crystal & space group & method & volume per atom [Å³/atom] \\
\hline
Na(NH$_{3}$)NH$_{2}$ & Cm, No. 8 & r²SCAN & 9.3 \\
chalcopyrite zinc silicon phosphide & I$\bar{4}$2d, No. 122 & r²SCAN & 18.9 \\